Computed values

## CaNiPd6 in Fm-3m, double counting: fixed, bands: r2scan, kelvin: 600
r²SCAN+DMFT at 600 K with a fixed double counting, paramagnetic results
energy gap from paramagnetic DMFT: 0.0 eV
DMFT mass renormalization: 1.40
Sommerfeld coefficient γ per formula unit from DMFT: 21.3 mJ/(mol K²)
maximum persistent local magnetic moment along one axis in the paramagnetic state (DMFT): 0.60 μB
highest DMFT-calculated instantaneous local moment along the quantization axis: 1.05 μB

## Sc4CoRu7Sb4 in P-43m, double counting: fixed, bands: r2scan, kelvin: 600
r²SCAN+DMFT at 600 K with a fixed double counting, paramagnetic results
energy gap from paramagnetic DMFT: 0.0 eV
maximum persistent local magnetic moment along one axis in the paramagnetic state (DMFT): 0.69 μB
highest DMFT-calculated instantaneous local moment along the quantization axis: 1.44 μB

## Sc3MnC4 in Immm, orthorhombic, double counting: fixed, bands: pbesol, kelvin: 600
PBEsol+DMFT at 600 K with a fixed double counting, paramagnetic results
energy gap from paramagnetic DMFT: 0.0 eV
DMFT mass renormalization: 2.06
Sommerfeld coefficient γ per formula unit from DMFT: 19.8 mJ/(mol K²)
maximum persistent local magnetic moment along one axis in the paramagnetic state (DMFT): 1.17 μB
highest DMFT-calculated instantaneous local moment along the quantization axis: 2.22 μB

## Nb6Mn6Zn2GeSi3 in P-6, hexagonal, double counting: fixed, bands: r2scan, kelvin: 600
r²SCAN+DMFT at 600 K with a fixed double counting, paramagnetic results
energy gap from paramagnetic DMFT: 0.0 eV
highest DMFT-calculated instantaneous local moment along the quantization axis: 2.30 μB

## VCr2AlC2 in P63/mmc, hexagonal, double counting: fixed, bands: r2scan, kelvin: 600
r²SCAN+DMFT at 600 K with a fixed double counting, paramagnetic results
energy gap from paramagnetic DMFT: 0.0 eV
maximum persistent local magnetic moment along one axis in the paramagnetic state (DMFT): 0.60 μB
highest DMFT-calculated instantaneous local moment along the quantization axis: 2.01 μB

## MoMnRu6 in P-6m2, j: 0.95, double counting: fixed, bands: r2scan, kelvin: 600
r²SCAN+DMFT at 600 K with J = 0.95 eV and a fixed double counting, paramagnetic results
energy gap from paramagnetic DMFT: 0.0 eV
maximum persistent local magnetic moment along one axis in the paramagnetic state (DMFT): 1.83 μB
highest DMFT-calculated instantaneous local moment along the quantization axis: 2.84 μB

## Sr7Tc8O24 in Pm-3m, cubic, double counting: following, bands: pbesol, kelvin: 600
PBEsol+DMFT at 600 K, paramagnetic results
energy gap from paramagnetic DMFT: 0.0 eV
long-time μ_loc (DMFT): 1.96 μB
instantaneous on-site magnetic moment m_inst (DMFT): 2.42 μB

## TiNb2Fe2Ru2Ga in P-4m2, tetragonal, double counting: fixed, bands: pbesol, kelvin: 600
PBEsol+DMFT at 600 K with a fixed double counting, paramagnetic results
energy gap from paramagnetic DMFT: 0.0 eV
DMFT mass renormalization: 1.52
Sommerfeld coefficient γ per formula unit from DMFT: 17.8 mJ/(mol K²)
maximum persistent local magnetic moment along one axis in the paramagnetic state (DMFT): 0.48 μB
highest DMFT-calculated instantaneous local moment along the quantization axis: 1.79 μB

## Co12Rh13H7 in R-3m, double counting: fixed, bands: r2scan, kelvin: 600
r²SCAN+DMFT at 600 K with a fixed double counting, paramagnetic results
energy gap from paramagnetic DMFT: 0.0 eV
maximum persistent local magnetic moment along one axis in the paramagnetic state (DMFT): 0.77 μB
highest DMFT-calculated instantaneous local moment along the quantization axis: 1.63 μB

## HfTi2 in P6/mmm, double counting: fixed, bands: pbesol, kelvin: 600
PBEsol+DMFT at 600 K with a fixed double counting, paramagnetic results
energy gap from paramagnetic DMFT: 0.0 eV
DMFT mass renormalization: 1.19
Sommerfeld coefficient γ per formula unit from DMFT: 7.5 mJ/(mol K²)
maximum persistent local magnetic moment along one axis in the paramagnetic state (DMFT): 0.15 μB
highest DMFT-calculated instantaneous local moment along the quantization axis: 1.67 μB

## TiNb3S6 in P6322, hexagonal, double counting: fixed, bands: pbesol, kelvin: 600
PBEsol+DMFT at 600 K with a fixed double counting, paramagnetic results
energy gap from paramagnetic DMFT: 0.0 eV
maximum persistent local magnetic moment along one axis in the paramagnetic state (DMFT): 1.00 μB
highest DMFT-calculated instantaneous local moment along the quantization axis: 1.66 μB

## Co3Pd2Cu4H5 in I4/mmm, tetragonal, double counting: fixed, bands: r2scan, kelvin: 600
r²SCAN+DMFT at 600 K with a fixed double counting, paramagnetic results
energy gap from paramagnetic DMFT: 0.0 eV
maximum persistent local magnetic moment along one axis in the paramagnetic state (DMFT): 1.45 μB
highest DMFT-calculated instantaneous local moment along the quantization axis: 1.73 μB

## Co2TiIn in P63/mmc, hexagonal
PBEsol+DMFT at 600 K with a fixed double counting, paramagnetic results
energy gap from paramagnetic DMFT: 0.0 eV
DMFT mass renormalization: 1.78
Sommerfeld coefficient γ per formula unit from DMFT: 23.6 mJ/(mol K²)
highest DMFT-calculated instantaneous local moment along the quantization axis: 1.62 μB
maximum persistent local magnetic moment along one axis in the paramagnetic state (DMFT): 0.45 μB

## Mg3VNiCu in F-43m, j: 0.32, double counting: fixed, bands: r2scan, kelvin: 600
r²SCAN+DMFT at 600 K with J = 0.32 eV and a fixed double counting, paramagnetic results
energy gap from paramagnetic DMFT: 0.0 eV
DMFT mass renormalization: 1.32
Sommerfeld coefficient γ per formula unit from DMFT: 11.2 mJ/(mol K²)
maximum persistent local magnetic moment along one axis in the paramagnetic state (DMFT): 0.45 μB
highest DMFT-calculated instantaneous local moment along the quantization axis: 1.80 μB

## Co2Rh3Ge3 in Pbam, orthorhombic, double counting: fixed, kelvin: 600
PBEsol+DMFT at 600 K with a fixed double counting, paramagnetic results
energy gap from paramagnetic DMFT: 0.0 eV
DMFT mass renormalization: 1.40
Sommerfeld coefficient γ per formula unit from DMFT: 25.0 mJ/(mol K²)
maximum persistent local magnetic moment along one axis in the paramagnetic state (DMFT): 0.30 μB
highest DMFT-calculated instantaneous local moment along the quantization axis: 1.44 μB

## Rh2VIn in Fm-3m, cubic, double counting: fixed, bands: r2scan, kelvin: 600
r²SCAN+DMFT at 600 K with a fixed double counting, paramagnetic results
energy gap from paramagnetic DMFT: 0.0 eV
maximum persistent local magnetic moment along one axis in the paramagnetic state (DMFT): 1.01 μB
highest DMFT-calculated instantaneous local moment along the quantization axis: 1.97 μB